DFT results

With PBE, we obtain for rhombohedral Na<sub>2</sub>TaNbO<sub>6</sub> [R3] (-1% biaxial strain in the (0001) plane) a volume of 13 A^3/atom.

Calculations on B2 cobalt aluminide [Pm-3m] with RPBE yield a volume of 12 A^3/atom.